Calculated properties

1. chemically disordered fcc Cu0.25Pd0.75: r2SCAN meta-GGA average Bader atomic charge of Pd -0.09 e, average Bader atomic charge of Cu 0.26 e